According to LAK on r2SCAN geometries, cubic BN (F-43m) with Ge/(Ge+N) = 3.12% (2.7×10²¹ cm⁻³) (ordered neutral dopants, r2SCAN lattice parameters of the pristine host, site symmetry 3m, spin-orbit coupling neglected) (remark: not checked against measurements; another form is close in energy, and other methods may prefer it) has a calculated lowest maj.-spin in-gap IB mean energy, E − E_VBM of 1.64 eV, a calculated low-energy edge of the first majority-channel impurity band in the forbidden gap, referenced to the valence band edge of 1.38 eV, a calculated top of the lowest majority-spin impurity band in the gap above the valence band edge of 2.01 eV, a fractional occupation of the lowest-energy majority-spin impurity band in the gap of 100 %, a Ge character of the lowest majority spin in-gap impurity band of 32 % and a Ge-neighbor share of the lowest majority-spin in-gap impurity band of 28 %.